Calculated properties

* Y2IrSi3 (P63/mmc), 193Ir Mössbauer spectrum: r2SCAN meta-GGA Ir isomer shift relative to Ir metal 0.50 mm/s